* amorphous gallium zinc oxide (Ga:Zn = 1:1 in atomic ratio) with interstitial chlorine, mean over sites, Fermi level at the conduction band minimum, against ½Cl2: DFT-r2SCAN (remark: a learned potential made the glass; not checked against measurements) formation energy (charge -1) -1.42 eV
* rutile SnO₂, Tc atom occupying a Sn lattice site (Tc(Sn)), charge +1, spin 1, about C2h symmetry, nucleus: O with 3 Sn at 2.05 to 2.08 Å, 3.79 Å from the atom with the most spin, mean of 4 alike: r2SCAN on HSE06 geometries (remark: in a test radical the isotropic part was over 25% off the all-electron value) isotropic ¹⁷O hyperfine coupling a -4.97 MHz, axial ¹⁷O hyperfine coupling b (A∥ = a + 2b) -0.67 MHz